Sc₄NS (C2/m, #12), (010) surface plane, 10.0 Å film; DFT-PBEsol; work function 3.08 eV
RuCu₂Al₃ (P4/mmm, #123), (101) surface plane, 14.2 Å film; DFT-r2SCAN; work function 4.50 eV
Ni5Si, (010) film, about 11 Å thick, with Co for the outermost Ni; DFT (LDA); work function 4.29 eV
La₂NiAl₄Ge₂ (I4/mmm, #139), (100) surface plane, 6.3 Å film; HISS+SOC; work function 3.66 eV
HfCoSi (Pnma, #62), (010) surface plane, 7.6 Å film; vdW-DF-C09; work function 4.22 eV
La3Pt2NiIn3 (P-62m), (10-10) surface, 13.1 Å film; r2SCAN+rVV10; work function 2.84 eV
Sc₂TiB₆ (P6/mmm, #191), (101̄0) surface plane, 18.5 Å film; BLYP; work function 3.45 eV
HfRuPdGa (I4̄m2, #119), (100) surface plane, 4.2 Å film; HSEsol; work function 4.14 eV
La5NS4 (R-3m), (11-20) surface, 7.9 Å film; r2SCAN+SOC; work function 2.03 eV
ZrSnS₃Se (Pmn2₁, #31), two-dimensional structure, 1 layer; DFT (LDA) (remark: doubtful); work function 6.41 eV
Mg2Pd2In3 (C2/m), (110) surface, 7.8 Å film; r2SCAN+SOC (remark: doubtful: the cells may differ in a second way, such as a distortion that only some of them made, so their differences needn't come from the stated change); work function 3.79 eV
PtAg₂ (P3̄m1, #164), (101̄1) surface plane, 6.9 Å film; HISS; work function 4.53 eV
Au₂ZnAl₂ (Pmmn, #59), (010) surface plane, 8.7 Å film; DFT-HSE06; work function 4.46 eV
LuCd, (110)-cut slab, about 13 Å thick, with Hg for the outermost Cd; WC; work function 3.09 eV
La₂SnO (P4/nmm, #129), (001) surface plane, 9.2 Å film; SOGGA; work function 3.20 eV
Sc2RuSn (P4/mmm), (110) surface, 6.8 Å film; SCAN+rVV10; work function 4.11 eV
PdPtGe (P6₃mc, #186), (101̄0) surface plane, 14.2 Å film; DFT-PBEsol; work function 4.79 eV
Ni₂InSn₂, (100)-cut slab, about 9 Å thick ({100} on the underlying tetragonal axes), with Sb for the outermost Sn; DFT-r2SCAN; work function 4.44 eV
La₃Ga₂Ge₄, (001)-cut slab, about 8 Å thick (on the ordered crystal's own axes), with In for the outermost Ga; DFT-HSE06; work function 4.21 eV
MnFe₂Ni₃ (P4/nmm, #129), (100) surface plane, 10.4 Å film; DFT-HSE06; work function 4.26 eV
SrPd2Sb (Pnma), (001) surface, 9.5 Å film; DFT-r2SCAN; work function 3.55 eV
AgBrCl (P2₁/m, #11), two-dimensional structure, 1 layer; r2SCAN+D4; work function 6.75 eV
WCr₈ (I4/mmm, #139), (110) surface plane, 18.2 Å film; r2SCAN+rVV10; work function 4.90 eV
silicon telluride (P3̄1m, #162), two-dimensional structure, 1 layer; r2SCAN+rVV10; work function 4.78 eV
Sc₄InBiN₂ (P6̄m2, #187), (112̄0) surface plane, 8.2 Å film; BEEF-vdW; work function 3.65 eV
ZrNi₃Zn₂ (P3̄m1, #164), (101̄0) surface plane, 10.8 Å film; DFT-r2SCAN; work function 4.09 eV
NbCoGe (P6₃mc, #186), (112̄0) surface plane, 6.0 Å film; DFT (LDA) (remark: doubtful); work function 4.55 eV
Mg3Hf2 (R-3m), (11-20) surface, 11.1 Å film; DFT (LDA); work function 3.05 eV
RhZn₂Ga (P6₃/mmc, #194), (0001) surface plane, 15.8 Å film; DFT-PBEsol; work function 4.25 eV
PdCu₃Ga₃ (P6₃/m, #176), (0001) surface plane, 8.3 Å film; DFT-PBEsol; work function 4.68 eV
Au₂AgZn₄ (R3̄m, #166), (101̄1) surface plane, 11.1 Å film; r2SCAN+SOC; work function 4.13 eV
SrIrSi (P213), (001) surface, 6.4 Å film; r2SCAN+D3(BJ); work function 3.32 eV